{"formula": "TiHNF(ads) on TiN(100) with N/Ti termination", "xc": "rev-vdW-DF2", "d_Ti–H of the adsorbed species [Å]": 1.88, "d_Ti–N of the adsorbed species [Å]": 1.72}
{"formula": "HfCp2Cl2 adsorbed on Si(100)-(2×1), with one Cl on each dimer atom", "case": "intact molecule, surface coverage 0.85 nm^-2", "xc": "rev-vdW-DF2//r2SCAN+rVV10", "remark": "not checked against measurements", "Ead (negative values indicate attraction to the surface) [eV]": -0.50}
{"formula": "the Σ5 (310)[001] symmetric tilt grain boundary in C11b WSi2", "xc": "r²SCAN", "remark": "not checked against measurements", "work of separation into two free surfaces [J m-2]": 3.86}
{"formula": "F-43m InAs host with sulfur incorporated at 3.7% of the arsenic lattice positions (6.6×10²⁰ cm⁻³)", "case": "periodic impurity array (q = 0), undoped r2SCAN+rVV10 latt. params., w/o SOC", "xc": "HSE06 on r2SCAN geometries", "remark": "not checked against measurements", "Fermi energy measured from the bottom of the conduction band for rigid filling of the undoped host bands with as many electrons [eV]": 1.391, "DOS at the Fermi level in the rigid-band approximation (undoped host, same electron density) [per eV per cm³]": 3.3e+21}